{"formula": "AlAsW", "sg": "I4mm", "case": "(110) facet, 4.6 Å film", "xc": "DFT (PBE)", "remark": "doubtful: it includes the strain energy of another functional's geometry", "surface formation energy [J m-2]": 1.5}
{"formula": "C₃Ta₂Ti", "sg": "C2/m", "case": "N-for-C substitution (next to 6 Ta), under -0.75% of biaxial strain in the (11-20) plane ({110} on the underlying cubic axes), 1 in 12", "xc": "r2SCAN+rVV10", "electronic DOS in a window of about ±0.4 eV centered on the Fermi energy [states/eV per atom]": 0.305}
{"formula": "ordered Ga₀.₇₅Al₀.₂₅P₀.₇₅As₀.₂₅", "sg": "R3m", "case": "(11-20) facet, 9.7 Å film", "xc": "DFT (PBE)", "remark": "doubtful: it includes the strain energy of another functional's geometry", "surface formation energy [J m-2]": 0.7}
{"formula": "ordered In₀.₇₅Ga₀.₂₅N", "sg": "P-43m", "xc": "PET-MAD-S 1.6 (machine-learned potential)", "volume per atom [Å^3/atom]": 14}
{"formula": "O₃SnZn", "sg": "C2/m", "xc": "r2SCAN meta-GGA", "volume per atom [Å^3/atom]": 13}
{"formula": "OPb", "case": "Al-for-Pb substitution in a sheet, 25% Al", "xc": "MS2", "net magnetic moment of the simulation cell (spin only) [μB]": 1, "highest spin moment of any atom [μB]": 0.157}
{"formula": "HfTe₈W", "sg": "P422", "case": "(110) facet, 18.7 Å film", "xc": "DFT (PBE)", "average nearest-neighbor distance [Å]": 2.838, "slab thickness between the outermost nuclei [Å]": 18.08, "minimum distance between any two atoms [Å]": 2.729}
{"formula": "zinc-blende MgO", "case": "(110) facet, 8.2 Å film", "xc": "DFT (PBEsol)", "remark": "doubtful: it includes the strain energy of another functional's geometry", "surface formation energy [J m-2]": 1.4, "experimental value": "MgO (Fm-3m): mean surface energy = 1.2 J/m² (approximate)"}